Simulation summary

V-Co-Pt compound V₃Co₂Pt₃ (Pmmm) | r2SCAN meta-GGA | states at the Fermi level: 0.71 per eV per atom
Na-Cd-Tl compound Na₄CdTl₃ (P4̄m2) | r2SCAN meta-GGA | states at the Fermi level: 0.24 per eV per atom